{"compound": "Y2ScInN4", "space_group": "R-3m", "method": "DFT (PBEsol)", "cell volume per atom [Å³/atom]": 13}